Calculated properties

formula & space group & case & method & lattice thermal conductivity within one 100 nm grain (a) [W/(m K)] & lattice thermal conductivity within one 100 nm grain (b) [W/(m K)] & lattice thermal conductivity within one 100 nm grain (c) [W/(m K)] \\
\hline
NiIrSbO6 & No. 102 & 600 K & r²SCAN+U & 7.6 & 7.6 & 8.8 \\